DFT results

We ran r2SCAN on NiAl (Pm-3m) (under a constant hydrostatic pressure of 8 GPa, in tension along [111], other stresses relaxed, stress and strain counted from the hydrostatic state) and found that its length of the most stretched Ni–Al bond at 0% tensile strain is 2.443 Å, its length of the most stretched Ni–Al bond at 1% tensile strain is 2.468 Å, its length of the most stretched Ni–Al bond at 2.5% tensile strain is 2.505 Å, its length of the most stretched Ni–Al bond at 5% tensile strain is 2.566 Å, its length of the most stretched Ni–Al bond at 7.5% tensile strain is 2.627 Å and its length of the most stretched Ni–Al bond at 10% tensile strain is 2.688 Å.